Computed values

Calculations on P₂Te₂S (R-3m) with HSE06+D3(BJ) yield a compression modulus of 53 GPa.